1. O1-NiO2 in P-3m1: r2SCAN+U heat of formation -0.7 eV atom⁻¹